DFT results

compound  space group  case  functional  result
ZrSi3O8  Fmm2  -3% strain along the [001] axis, no transverse cell relaxation  DFT-PBE  mean nearest-neighbour (NN) spacing 1.638 Å; min. O–1NN distance 1.607 Å; d_max from O to its first coordination shell 1.623 Å
ordered Ga0.25Al0.75N  Cm  (001) biaxial strain, ε∥ = +1%, ε⊥ = 0  DFT-PBEsol  mean nearest-neighbour (NN) spacing 1.909 Å; min. Ga–1NN distance 1.945 Å; d_max from Ga to its first coordination shell 1.966 Å
Mo2Co3Pd3  Pmmm  on the lattice of Mo2Co3Ni3  DFT-PBEsol  mean nearest-neighbour (NN) spacing 2.469 Å; average distance from the Pd site to its 12 nearest neighbors 2.529 Å
Pt7PdGeSi7  Pm  +1.5% strain along the [001] axis, no transverse cell relaxation  DFT-r2SCAN  mean nearest-neighbour (NN) spacing 2.430 Å; min. Si–1NN distance 2.409 Å; d_max from Si to its first coordination shell 2.917 Å
RuCoB2  P2_1/m  cell parameters taken from FeCoB2  DFT-PBEsol  mean nearest-neighbour (NN) spacing 1.942 Å; average distance from the Ru site to its 7 nearest neighbors 2.162 Å
Au3CuSn4  C2/m  (001) biaxial strain, ε∥ = -3%, ε⊥ = 0  DFT-PBE  mean nearest-neighbour (NN) spacing 2.700 Å; min. Cu–1NN distance 2.594 Å; d_max from Cu to its first coordination shell 2.845 Å
PtPdTe4  P2/m  +2% biaxial strain in the (001) plane, other dimensions held  DFT-PBEsol  mean nearest-neighbour (NN) spacing 2.700 Å; min. Pt–1NN distance 2.685 Å; d_max from Pt to its first coordination shell 2.716 Å
VSSe  P-6m2  cell parameters taken from MoSSe  PBE+D3(BJ)  mean nearest-neighbour (NN) spacing 2.416 Å; average distance from the V site to its 6 nearest neighbors 2.416 Å
Pd2AuNiGe2  P-6m2  cell parameters taken from Pd2CoNiGe2  DFT-PBEsol  mean nearest-neighbour (NN) spacing 2.435 Å; average distance from the Au site to its 3 nearest neighbors 2.349 Å
B1 ScS  -  (110) biaxial strain, ε∥ = +1.5%, ε⊥ = 0  DFT-PBEsol  mean nearest-neighbour (NN) spacing 2.596 Å; min. S–1NN distance 2.596 Å; d_max from S to its first coordination shell 2.615 Å
rock salt TiN  -  (111) biaxial strain, ε∥ = +2.4%, ε⊥ = 0  DFT-PBEsol  mean nearest-neighbour (NN) spacing 2.137 Å; min. Ti–1NN distance 2.137 Å; d_max from Ti to its first coordination shell 2.137 Å
Fe2CoPt3Ni2  Pmm2  strained +2.25% in shear between [001] and [010]  DFT-PBE  mean nearest-neighbour (NN) spacing 2.589 Å; min. Fe–1NN distance 2.566 Å; d_max from Fe to its first coordination shell 2.761 Å